DFT results

Q: What does DD-PBE0 on HSE06 geometries give for the point defect Zn_{Ga} in indium gallium zinc oxide (space group P2/m) (Ga and Zn ordered in rows, charge +1, spin 1, about Cs symmetry, nucleus: Ga with 5 O at 1.85 to 2.15 Å, 1.93 Å from the atom with the most spin, mean of 2 alike) (remark: the sign means little, as η is near 1)?
A: The nuclear quadrupole coupling constant (NQCC) of gallium-69 is 18.4 MHz.

Task: estimate the CCSD(T)//ωB97X-D3(BJ) result for the dissociation of gaseous HCl into Cl and H atoms (remark: not checked against measurements).
Answer: bond cleavage energy at 0 K 4.36 eV

Task: estimate the r²SCAN+rVV10 result for the etch step (*O)3Si(CH3) + HF(g) → (*O)3SiF + CH4(g) (HF replacing CH3) on a-SiO2 with 4.1 Si-CH3 groups/nm² (at the Si atom initially coordinated to three O at 1.61, 1.64 and 1.66 Å and one C at 1.84 Å, breaking the 1.84 Å bond, 1.45 nm² supercell) (remark: one patch of a glass that a learned potential made; one site of one small amorphous model).
Answer: zero-point contribution to the activation barrier measured from the adsorbed reactant -0.08 eV, ΔZPE (separated reactants → TS) -0.02 eV and ZPE(adsorbed reactant state) − ZPE(separated reactants) 0.07 eV

Task: estimate the optB88-vdW//r²SCAN+rVV10 result for a full inhibitor layer of butanethiol (bound by BuSH → C4H9S* + H*) on bare Pnma-NiSi(010) (b < a, c) (supercell area 1.13 nm², surface density 4.4 molecules per nm²) (remark: r2SCAN+rVV10 missed its lab check on layers' densities and losses; the slab has a lower form).
Answer: reaction energy per molecule, averaged over the layer -1.85 eV and reaction energy of putting back the most weakly held molecule -1.70 eV

Q: What does ωB97M-V//ωB97X-D3(BJ) give for the gas-phase dissociation HfCl2(OH)⁻ → HfCl(OH) + Cl⁻ (remark: not checked against measurements; the spin-orbit correction may lower a closed shell slightly too much)?
A: The ΔE_diss(0 K) is 2.50 eV.

Task: estimate the optB88-vdW//rev-vdW-DF2 result for CCCHCHCC* + O* → CCCHCCC* + OH* on Mo(321) (remark: not checked against measurements).
Answer: ΔEr (each adsorbed species calculated separately) 0.88 eV

Task: estimate the r²SCAN on r²SCAN+rVV10 geometries result for a surface As atom (bonded to 3 Ga, and to Hf of the adsorbate; 0.2 Å below the adsorbate-free surface's top heavy atom; one of 2 alike) beside intact adsorbed HfCl4 on bare GaAs(110) (coverage 0.74 per nm²).
Answer: As Bader charge (ground state) -0.79 e and As Bader charge (core-hole state, incl. hole charge) -0.80 e

Task: estimate the r²SCAN on HSE06 geometries result for a vacancy of Ga next to a vacancy of P in zinc-blende GaP (space group F-43m) (charge +1, spin 1/2, about Cs symmetry, nucleus: Ga with 4 P at 2.34 to 2.41 Å, 5.77 Å from the atom with the most spin, mean of 2 alike) (remark: the isotropic part lacks core polarization; in a test radical the isotropic part was over 25% off the all-electron value).
Answer: ⁶⁹Ga isotropic hyperfine coupling 41.8 MHz and axial hyperfine coupling constant b of ⁶⁹Ga (with A∥ = a + 2b) 5.59 MHz

Task: estimate the DFT-r2SCAN result for a Zn atom (bonded to 4 O; to 3 O without the defect; 3.89 Å from the defect) at an O vacancy holding two H (charge +2; as one H on metal and a hydroxyl; the missing O was bonded to 2 In and 2 Zn; nearest metals Zn at 1.8 Å, Zn at 2.3 Å, In at 2.5 Å, In at 2.6 Å and Zn at 2.8 Å) in non-crystalline In-Zn oxide of metal composition In:Zn = 1:3 (remark: such values missed their lab check; a learned potential made the glass).
Answer: QCC C_Q for Zn-67 46.7 MHz and quadrupolar asymmetry parameter ηQ 0.18

Q: What does scalar-relativistic ωB97M-V give for a free pair of neutral scandium and tellurium atoms (lowest state found, E(AB) − E(A) − E(B)) (remark: not checked against measurements)?
A: The interaction energy at a separation of 0.6 Å is 1049.9 eV, the interaction energy at a separation of 0.7 Å is 619.4 eV, the interaction energy at a separation of 0.8 Å is 391.6 eV, the interaction energy at a separation of 0.9 Å is 259.7 eV, the interaction energy at a separation of 1 Å is 176.6 eV and the interaction energy at a separation of 1.1 Å is 120.6 eV.

Task: estimate the ωB97M-V/SMD//B3LYP-D4 result for H3O⁺-mediated hydrolysis of the Si–C bond of the SiC or SiCO model cluster Si(OH)3-CH2SiH3 in water (6 additional explicit water molecules, 1 M etchant, direct pathway without adduct formation) (remark: this method missed its lab check; probably too high, as the hydronium must stay beside the bond).
Answer: Eel(reactant complex) − Eel(separated reactants) -49.5 kJ/mol, electronic energy of the first transition state relative to the separated reactants (H transfer) 104.8 kJ/mol, electronic energy of the intermediate relative to the separated reactants (with the bond whole) 79.8 kJ/mol, electronic energy of the second transition state relative to the separated reactants (Si-O forms and Si-C breaks) 83.3 kJ/mol and electronic energy change from the isolated reactants to the product complex -116.9 kJ/mol

Task: estimate the ωB97M-V//PBE0-D3(BJ) result for the gas-phase reaction Te(iBu)2 → Te(iBu) + iBu.
Answer: bond-breaking enthalpy at 298 K 216.1 kJ/mol, Gibbs free energy change of the reaction at 298 K and 1 bar 158 kJ/mol, Gibbs free energy change of the reaction at 500 K and 1 bar 115 kJ/mol and Gibbs free energy change of the reaction at 700 K and 1 bar 73 kJ/mol

Task: estimate the RPBE//rev-vdW-DF2 result for the reaction cyclo[CCCCHCH]* → CCHCHCC* on Al-terminated RuAl(100) (remark: not checked against measurements).
Answer: ΔEr (each adsorbed species calculated separately) 0.66 eV

Task: estimate the RPBE on rescaled r²SCAN geometries result for a freestanding 0.67-nm-thick (111)-oriented thin film of iridium (space group Fm-3m) (slab of 3 atomic layers, ordered Cl adlayer (7.8 atoms/nm²) on the top surface) (remark: this method missed its lab check on elements' work functions).
Answer: work function Φ averaged over both faces 5.38 eV

Task: estimate the r²SCAN+rVV10 result for one Ne atom in a-AlN (at the migration bottleneck of one model cell, inside a ring containing 4 Al and 4 N, centre 1.66 Å from the nearest atom of the guest-free glass, minimum guest–host distance 2.02 Å (Ne–Al)) (remark: not checked against measurements; a learned potential made the glass; bonds of the glass change).
Answer: permeation activation energy EP (maximum along the most favorable pathway through the glass, measured from the free gas) 4.11 eV, diffusion activation energy ED (maximum along the most favourable pathway through the glass, measured from the most stable site) 3.49 eV and ZPE correction to the permeation barrier 0.05 eV

Q: What does harmonic transition-state theory on RPBE//rev-vdW-DF2 give for WCl6* + Al* → WCl5* + AlCl* on W(110) (remark: the saddle is mainly another motion than the bond's breaking; further bonds break past the saddle)?
A: The log10 of the reverse rate constant in s⁻¹ at 300 °C, per site at unit coverages is -18.1.

Q: What does r²SCAN+rVV10 give for the 10-cation-layer rutile (P42/mnm) TiO2(001) slab in vacuum (-2% equibiaxial strain, adsorbate-free) (remark: not checked against measurements; the k-mesh can miss a band edge)?
A: The ionisation potential referenced to the higher of the two faces' vacuum levels is 6.39 eV, the depth of the valence band maximum below the lower of the two surface vacuum levels is 6.38 eV, the electron affinity Eea of the termination with the higher vacuum energy is 3.75 eV, the electron affinity relative to the lower of the film's two vacuum levels is 3.74 eV and the calculated VBM–CBM gap (counting any surface states) is 2.64 eV.

Task: estimate the PBEsol on r²SCAN+rVV10 geometries result for anatase TiO2 co-doped with 1 La substituting for Ti and 1 interstitial H per 8 formula units (most stable of the configurations tested, unstressed, P1 space group, axes in the ideal anatase setting with a ≤ b) (remark: not checked against measurements).
Answer: average titanium Born charge along a 6.16 e, ⟨Z*bb⟩ of Ti 5.80 e, mean Ti Born charge Z* parallel to the c axis 5.41 e, average lanthanum Born charge along a 4.51 e, ⟨Z*bb⟩ of La 3.83 e and mean La Born charge Z* parallel to the c axis 4.76 e

Task: estimate the ωB97M-V//ωB97X-D3(BJ) result for gaseous WO2F2 (name: difluorodioxotungsten).
Answer: W 5d character of the excess-electron orbital in the relaxed anion 60 %, W 6s character of the excess-electron orbital in the relaxed anion 15 %, F 2p character of the excess-electron orbital in the relaxed anion 12 %, O 2p character of the excess-electron orbital in the relaxed anion 8 % and rms radius of the anion orbital holding the extra electron after geometry relaxation 1.5 Å

Task: estimate the DFT-PBEsol result for the Σ19 (532)[-111] symmetric tilt grain boundary in rock-salt MgO (remark: not checked against measurements).
Answer: ideal work of separation 1.85 J/m²

Q: What does DFT-PBEsol give for (La, Nb)-codoped t-ZrO2 (P42/nmc) with dopants on 6.25% and 6.25% of cation sites, respectively (relaxed lattice parameters and positions (zero stress), one Zr28La2Nb2O64 SQS, no configurational averaging) (remark: the same calculation in r2SCAN+rVV10 missed its lab check)?
A: The mean static dielectric constant at fixed strain is 48.5, the smallest principal component of the clamped static dielectric tensor is 23.6, the intermediate principal low-frequency dielectric constant at constant strain, ionic plus electronic is 54.3 and the ε_max^S (static, largest principal value) is 67.4.

Task: estimate the r²SCAN+rVV10 result for a 5-layer stack of BN in Ab Bc Cb Ac Ca stacking (bottom-up stacking notation, uppercase anions) (remark: not checked against measurements).
Answer: interlayer binding energy per unit area per interface 21.42 meV/Å^2, electrostatic potential step Δφ across the slab (vacuum above minus below) -5.2 mV and out-of-plane 2D polarization (positive upward) -0.046 pC/m

Q: What does RPBE on r²SCAN+rVV10 geometries give for (111)-oriented polar orthorhombic Hf0.5Zr0.5O2 (space group Pca2_1) between short-circuited (0001)-oriented ruthenium electrodes (6 cation planes thick, ordered alloy, hcp Ru strained to fit the film, abrupt single-domain model, polarization counted from cubic fluorite, with 1/2 O removed for each outermost cation at its top interface, polarized away from the top interface) (remark: not checked against measurements)?
A: The normal component of the electric field within the film (negative if directed against the polarisation) is 2.4 MV/cm.

Task: estimate the HISS result for the (Si_{N} + V_{N}) complex in beta-trisilicon tetranitride (N sites: CN = 3 to Si, d_avg = 1.73 Å, and CN = 3 to Si, d_avg = 1.74 Å, M = 0 μB (q = +2), 1 μB (q = +1), metastable at q = +2) (remark: such values missed their lab check).
Answer: emission linewidth at 0 K for electron capture by the +2 charge state 0.61 eV and spectral width of the emission at T = 0 K (h⁺ capture, initial q = +1) 0.58 eV

Task: estimate the ωB97M-V without VV10//ωB97X-D3(BJ) result for gaseous WCl5(OEt) (name: pentachloro(ethoxo)tungsten).
Answer: permanent electric dipole moment 4.48 D

Task: estimate the B2GP-PLYP-D3(BJ)//ωB97X-D3(BJ) result for the gas-phase dissociation SiOCl2 → SiCl2 + O (remark: not checked against measurements).
Answer: bond cleavage energy at 0 K 5.47 eV

Q: What does rev-vdW-DF2 give for an adsorbed nickel cluster of 4 atoms on single-layer WSe2 (most stable configuration found, no reaction with the surface) (remark: the same calculation in r2SCAN+rVV10 missed its lab check; rests on an intact structure that is metastable against reacting with the surface; the program warned about an electronic state)?
A: The E_bind per atom, free-atom reference (positive = stable) is 2.95 eV.

Q: What does DFT-r2SCAN give for atomically smooth, adsorbate-free Ta-terminated Ta2Si(101) with the CuAl2 structure (as-cut spacing of 0.34 Å from the top layer to the (Si) layer below, primitive surface cell)?
A: The change in the topmost interlayer distance, relative to its unrelaxed value is -123.4 %.

Q: What does r²SCAN+rVV10//rev-vdW-DF2 give for SiCl3 adsorbed on δ-Ni2Si(100) (b < a < c setting) with Ni termination (remark: the same calculation in rev-vdW-DF2 missed its lab check)?
A: The formation energy w.r.t. HCl(g) + SiH4(g) + H2(g) is -4.23 eV.

Task: estimate the a collision-limit estimate on CCSD(T)//PBE0-D3(BJ) result for the gas-phase reaction AlH2(NHMe) → AlH2 + NHMe (remark: not checked against measurements).
Answer: common logarithm of an upper bound on the high-pressure-limit rate constant in s⁻¹ at 200 °C -28.5, common logarithm of an upper bound on the high-pressure-limit rate constant in s⁻¹ at 300 °C -20.3 and common logarithm of an upper bound on the high-pressure-limit rate constant in s⁻¹ at 400 °C -14.5

Q: What does PBE0-D3(BJ)//ωB97X-D3(BJ) give for gaseous SiH2MeCl (name: chloro(methyl)silane) (remark: not checked against measurements; the ion is at best metastable)?
A: The anion VDE is 1.77 eV.

Q: What does rev-vdW-DF2//r²SCAN+rVV10 give for the reaction Al* + 3 F* + 3 SiH4(g) → Al vacancy + AlH3(g) + 3 SiH3F(g) at a top Al atom (originally bonded to 5 F) on amorphous AlF3 (1.39 nm² cell) (remark: r2SCAN+rVV10 missed its lab check on which materials etch; one site of one small amorphous model)?
A: The net reaction energy per atom removed is 5.49 eV.